First-principles data

We ran r2SCAN+rVV10 on ZrZnBi2O6 (Pc, #7) and found that its density is 8.12 g/cm³, its energy above competing phases is 58 meV/atom and its cohesive energy is 5.07 eV/atom.